DFT results

Calculations on a monoclinic LaPt2Sr4(311) slab [C2/c] with r2SCAN meta-GGA yield a surface energy σ of 0.51 J m⁻².
With r²SCAN+rVV10, we obtain for a tetragonal Br5KSn2(310) slab [I4/mcm] a surface energy σ of 0.26 J m⁻².
With r²SCAN+U, we obtain for the (101) face of orthorhombic vanadium monoxide (VO) [Pmmn] a surface energy σ of 1.37 J m⁻².
With r2SCAN meta-GGA, we obtain for a niobium iron antimonide half-Heusler(111) slab (spin polarization neglected) (remark: may be polar) a surface energy σ of 2.06 J m⁻².